Calculated properties

[HSE06-D3(BJ)//r²SCAN+rVV10] monoclinic HfO2(001) after amination to coverages of 3.8 nm⁻² bridging NH2 and 3.8 nm⁻² bridging OH, reaction aniline → NHPh* + H* (by N-H scission), 1.06 nm² cell (remark: r2SCAN+rVV10 missed its lab check on barriers; the slab has a lower form): activation barrier from the adsorbed state = 0.87 eV, apparent activation energy relative to the separated reactants = -0.23 eV
[HSE06-D3(BJ)//r²SCAN+rVV10] pristine monoclinic ZrO2(-111), etch step *Zr + *OH + HBr(g) → *Zr-Br + H2O(g) (HBr turning OH into H2O; once the site has reacted with 1 HBr), 1.33 nm² cell (remark: not checked against measurements): activation energy from the adsorbed state = 0.07 eV, E_TS relative to the separated reactants = -0.42 eV, E_a,rev (from the adsorbed products) = 0.56 eV, maximum energy climb along the path through desorption, from any state to a later one = 0.43 eV
[LAK on r²SCAN geometries] Ga-Zn-O in the amorphous phase (Ga:Zn at. ratio 1:5), Zn atom (neighbours O at 1.92, 2.01, 2.04 and 2.05 Å; nearest metal Ga at 2.81 Å; 2.71 Å from the defect) at an O vacancy holding one H (charge 0; as H on metal; the missing O was bonded to 1 Ga and 2 Zn; nearest metals Zn at 1.8 Å, Zn at 2.1 Å, Zn at 2.7 Å, Zn at 2.8 Å and Ga at 2.8 Å) (remark: not checked against measurements; a learned potential made the glass; the structure isn't a minimum in HSE06; the isotropic part lacks core polarization; this form is never the stable one in HSE06): contact hyperfine coupling to the Zn-67 nucleus = 9.6 MHz, smallest-magnitude principal component of the zinc-67 hyperfine interaction = 8.6 MHz, ⁶⁷Zn hyperfine principal value (intermediate in magnitude) = 9.6 MHz, principal ⁶⁷Zn hyperfine coupling constant of largest magnitude = 10.6 MHz
[DFT-r2SCAN] P6_3mc GaN with a substitutional Se_N concentration of 9.2×10²⁰ cm⁻³ (2.08% of N sites), periodic array of neutral dopants, at the undoped r2SCAN lattice, no spin-orbit coupling (remark: not checked against measurements): Fermi level relative to the conduction band minimum of the undoped host at the same electron concentration with a jellium background = 1.177 eV
[DFT-HSE06] near-interface Si vacancy in Si3N4/Si(001), 1.1 Å into the Si from interface 2, at a site bonded to 2 N + 2 Si (remark: one site in one model; includes a wider rearrangement of the stack; this method missed its lab check): defect level (-1/-2) above E_V of a-Si3N4 = 2.29 eV, depth of the (-1/-2) defect level below the conduction band edge of amorphous Si3N4 = 2.15 eV
[r²SCAN+rVV10 with PBEsol's Born charges and ε∞] SrTiO3 in the perovskite structure with 1 La and 1 Al substituting for Sr and Ti, respectively, per 4 f.u., lowest arrangement found, (001) film at -1% biaxial strain, space group P2, pseudocubic axes a ≤ b, single domain at 0 K and fixed strain (remark: this method missed its lab check; for one orientation of the dopants; r2SCAN+rVV10 missed a lab check of how strain shifts anatase's soft mode; omits the quantum motion that keeps real SrTiO3 non-polar): out-of-plane polarization change ΔP_⊥ under a field of 1 MV/cm applied in the softer sense = 5.79 μC/cm2, stored energy density U (E = 1 MV/cm, out of plane, softer polarity) = 2.84 J/cm³
[r²SCAN-D4//PBE0-D3(BJ)] gas-phase reaction Al(CH3CH(CH2)CH3)2(N(CH3)2) → Al(CH3CH(CH2)CH3)(N(CH3)2)(CH3) + CH3CHCH2 (remark: the same calculation in ωB97M-V missed its lab check on main-group barriers): enthalpy of activation at 298 K for a single step = 154.8 kJ/mol
[PBEsol ΔSCF on r²SCAN+rVV10 geometries] (0001) face of low quartz (α-SiO2), terminated by geminal silanols at 9.7 per nm², surface O atom (bonded to Si; accepting an H bond from N, accepting an H bond from O; 0.3 Å below the adsorbate-free surface's top heavy atom) beside reacted HfCp(NMe2)3 (turned into C11H25HfN3 (with H2 from the slab, on O)), coverage 0.70 per nm² (remark: its lab check passed, but had no case like this; other products may be lower): binding energy E_b of the oxygen 1s level with respect to the vacuum level of the surface without adsorbates (calibrated to one measured line) = 535.36 eV, O 1s CLS relative to the substrate component = -2.62 eV
[rev-vdW-DF2] reaction Ti(CH3CH(CH3)O)2(NH2)* → Ti(CH3CH(CH3)O)(NH2)* + CH3CH(CH3)O* on N/Ti-terminated TiN(100) (remark: this method missed its lab check): activation energy (E_a) relative to the adsorbed reactant state = 1.44 eV
[RPBE ΔSCF on r²SCAN+rVV10 geometries] bare Co(0001) surface, Cl atom (bonded to 3 Co of the surface) of reacted ClF3 (split into Cl (on Co) and 3 × F (on Co)), coverage 1.19 per nm² (remark: its lab check passed, but had no case like this; other products may be lower): binding energy of the Cl 2p3/2 photoemission line (zero at the Fermi level, calibrated using one measured line) = 198.62 eV
[transition-state theory on optB88-vdW//r²SCAN+rVV10] amorphous Ta2O5 with 4.7 OH per nm², reaction O-H* + MoF6 → O-MoF5* + HF, 1.27 nm² cell, gas at 10 Pa (remark: r2SCAN+rVV10 missed its lab check on sticking probabilities; a lower path may exist; a proton moves first, over the path's highest saddle; includes a surface proton's move; one patch of a glass that a learned potential made; other bonds change too; the slab has a lower form): log10(net TOF / s⁻¹) at 150 °C, without competing reactions = 4.2, log10(net TOF / s⁻¹) at 250 °C, without competing reactions = 4.2, log10(net TOF / s⁻¹) at 350 °C, without competing reactions = 4.0, log10(net TOF / s⁻¹) at 450 °C, without competing reactions = 3.7
[r²SCAN ΔSCF on r²SCAN+rVV10 geometries] clean RuAl(110), C atom (bonded to 2 H, C and Al, and to Ru of the surface; C-C 1.53 Å, C-Al 2.01 Å, C-surface Ru 2.52 Å) of intact adsorbed AlEt3, coverage 1.00 per nm² (remark: not checked against measurements): core-level C 1s binding-energy shift (relative to C bonded to 2 H, C and Al in gaseous AlEt3, after adding the adsorbate-free surface's work function) = -1.24 eV, initial-state part of the C 1s shift (relative to C bonded to 2 H, C and Al in gaseous AlEt3, after adding the adsorbate-free surface's work function) = 1.31 eV, final-state (screening) part of the C 1s shift (relative to C bonded to 2 H, C and Al in gaseous AlEt3, after adding the adsorbate-free surface's work function) = -2.55 eV